Computed values

When AlCl3 adsorbed on a full inhibitor layer of aniline (bound by aniline → C6H6N* + ½ H2; 2.7 per nm²), less one molecule per cell, on clean W(110) surface (1.48 nm² supercell) is calculated with r2SCAN+rVV10 (remark: not checked against measurements), the non-dissociative adsorption energy (negative if bound) is -3.33 eV.
We ran r2SCAN+rVV10 on tetrakis(dimethylamido)hafnium adsorbed on a full inhibitor layer of 1,2-ethanedithiol (bound by ethanedithiol + NH2* → C2H5S2* + NH3; 3.4 per nm²), less one molecule per cell, on amorphous Si<sub>3</sub>N<sub>4</sub> surface with 4.3 NH<sub>2</sub> nm⁻² and 4.3 NH nm⁻² (1.16 nm² supercell) (remark: not checked against measurements; one patch of a glass that a learned potential made; the reference layer relaxed to a lower form; the slab has a lower form) and found that its non-dissociative adsorption energy (negative if bound) is -0.97 eV.
We ran transition-state theory on r2SCAN+rVV10 on the reaction Mo(CO)6 → Mo(CO)5* + CO* at a full inhibitor layer of iodoethane (bound by EtI → C2H5* + I*; 1.7 per nm²), less one molecule per cell, on TiN (100), bare (at a gas pressure of 10 Pa, in a 1.78 nm² simulation cell) (remark: not checked against measurements; from a constrained structure, not a true saddle; its electronic state is in doubt; with estimated vibrations) and found that its Arrhenius activation energy of the reaction from the adsorbed state at 250 °C is 0.67 eV, its log10 of the prefactor of the reaction from the adsorbed state in s⁻¹ at 250 °C is 13.1, its log10 of the rate constant from the adsorbed state in s⁻¹ at 250 °C is 6.7, its log k<sub>b</sub> (base 10, backward reaction, s⁻¹) at 250 °C is 9.5 and its log10 of forward reaction events per site per second at 250 °C, disregarding the reverse reaction is 4.1.
We ran rev-vdW-DF2//r2SCAN+rVV10 on bis(ethylcyclopentadienyl)ruthenium adsorbed on a full inhibitor layer of bis(dimethylamino)dimethylsilane (bound by SiMe2(NMe2)2 + H* → SiC4H12N* + C2H7N; 1.7 per nm²), less one molecule per cell, on amorphous HfO<sub>2</sub> with 6.7×10¹⁴ OH/cm² (1.19 nm² supercell) (remark: not checked against measurements; one patch of a glass that a learned potential made) and found that its non-dissociative adsorption energy (negative if bound) is -1.17 eV.
We ran transition-state theory on rev-vdW-DF2//r2SCAN+rVV10 on the reaction Ru(tmm)(CO)3 → Ru(CO)3* + tmm* (Ru(tmm)(CO)3 = tricarbonyl(trimethylenemethane)ruthenium) on Ru(0001), with a full layer of H in fcc hollows (1.01 nm² cell, gas at 10 Pa) (remark: this method missed its lab check on sticking probabilities; another reaction may be faster; the saddle may be that of another motion; with estimated vibrations) and found that its log10 of the rate constant from the adsorbed state in s⁻¹ at 250 °C is -3.6.
When the reaction MoH(MeCp)(CO)(NO)* + H2 → MoH2(CO)(NO)* + MeCpH on Si(100)-(2×1), with one H on each dimer atom, carrying the product of Mo(MeCp)(CO)2(NO) → Mo(MeCp)(CO)(NO)* + CO (1.18 nm² supercell) is calculated with rev-vdW-DF2//r2SCAN+rVV10 (remark: not checked against measurements), the ΔE<sub>rxn</sub> (separated reactants → separated products) is 3.11 eV and the overall reaction energy, separated reactants to separated products (annealed surface) is 2.27 eV.
When bis(ethylcyclopentadienyl)ruthenium adsorbed on a full inhibitor layer of acetylacetone (enol) (bound by Hacac + OH* → C5H7O2* + H2O; 2.5 per nm²) on disordered RuO<sub>2</sub> adlayer on Ru(0001) with surface OH coverage of 3.8 per nm² (model of native RuOx on Ru) (1.57 nm² supercell) is calculated with optB88-vdW//r2SCAN+rVV10 (remark: not checked against measurements; its electronic state is in doubt; one patch of a glass that a learned potential made), the non-dissociative adsorption energy (negative if bound) is -1.61 eV.
When MoCl5 adsorbed on bare Cu(110) (1.08 nm² cell) is calculated with r2SCAN+rVV10, the non-dissociative adsorption energy (negative if bound) is -5.22 eV.
When the reaction Ru(dmbd)(CO)3 → Ru(dmbd)(CO)2* + CO (Ru(dmbd)(CO)3 = tricarbonyl(2,3-dimethylbutadiene)ruthenium) on hydroxylated hexagonal La2O3(0001), with 10.0 OH per nm² (1.20 nm² cell) is calculated with ωB97M-V//r2SCAN+rVV10 (remark: r2SCAN+rVV10 missed its lab check on barriers; a lower path may exist; the slab has a lower form; the surface has many forms, and lower ones may exist), the barrier height measured from the adsorbed state is 1.58 eV and the ΔE‡ relative to the separated reactants is 0.71 eV.
We ran optB88-vdW//r2SCAN+rVV10 on the reaction [C5H4N]H* + Hf(NMe2)4 → [C5H4N]Hf(NMe2)3* + HNMe2 (Hf(NMe2)4 = tetrakis(dimethylamido)hafnium) at a full inhibitor layer of pyridine (bound by pyridine → C5H4N* + H*; 2.0 per nm²) on a-MoO<sub>3</sub> surface (4.1 OH nm⁻²) representing the native oxide of molybdenum (1.46 nm² supercell) (remark: not checked against measurements; a structure isn't fully relaxed; one patch of a glass that a learned potential made) and found that its energy change of reaction from isolated reactants to adsorbed products is -2.34 eV and its ΔE<sub>rxn</sub> (separated reactants → separated products) is -1.61 eV.
We ran transition-state theory on rev-vdW-DF2//r2SCAN+rVV10 on HfCl4 adsorbed on a full inhibitor layer of (dimethylamino)trimethylsilane (bound by SiMe3(NMe2) → SiC3H9* + C2H6N*; 0.7 per nm²) on dried a-SiO<sub>2</sub> substrate with strained Si exposed at the surface and free OH at 1.4 groups/nm² (at a gas pressure of 10 Pa, in a 1.45 nm² simulation cell) (remark: not checked against measurements; one patch of a glass that a learned potential made; the slab has a lower form; with estimated vibrations) and found that its log10(equilibrium coverage) of the molecularly adsorbed species at 250 °C, as a fraction of sites and with reactions neglected is -7.1.
We ran transition-state theory on rev-vdW-DF2//r2SCAN+rVV10 on the reaction Ru(tmm)(CO)3 → C7H5O3Ru* + H* (by C-H scission, and then H2O leaves to the gas; Ru(tmm)(CO)3 = tricarbonyl(trimethylenemethane)ruthenium) at a full inhibitor layer of (dimethylamino)trimethylsilane (bound by SiMe3(NMe2) + H* → SiC3H9* + C2H7N; 2.8 per nm²), less one molecule per cell, on wurtzite CoO(0001) with 5.7 bridging OH per nm² (a model of cobalt's native oxide) (1.40 nm² cell, gas at 10 Pa) (remark: not checked against measurements; this method nearly closes the oxide's gap; with estimated vibrations) and found that its Arrhenius activation energy of the reaction from the adsorbed state at 250 °C is 1.06 eV, its log10 of the rate constant from the adsorbed state in s⁻¹ at 250 °C is 2.1, its log k<sub>b</sub> (base 10, backward reaction, s⁻¹) at 250 °C is 8.1, its Arrhenius desorption energy E<sub>des</sub> of the gaseous product, T = 250 °C is 0.58 eV, its base-10 logarithm of the product desorption rate constant in s⁻¹ at 250 °C is 11.1 and its lg of the reactive collision probability at the surface at 250 °C is -10.4.
When the reaction MoCl5 → MoCl4* + Cl* at a full inhibitor layer of (dimethylamino)trimethylsilane (bound by SiMe3(NMe2) → SiC5H14N* + ½ H2; 1.9 per nm²) on clean Ir(111) surface (1.59 nm² supercell) is calculated with optB88-vdW//r2SCAN+rVV10 (remark: not checked against measurements; the inhibitors move aside, over an unknown barrier), the energy change of reaction from isolated reactants to adsorbed products is -2.17 eV.